First-principles data

| Compound | Symmetry | System | Functional | Computed lowest direct bandgap [eV] |
|---|---|---|---|---|
| CdSbS2Cl | Pnma | (001) surface, 6.4 Å film | HSE | 2.030 |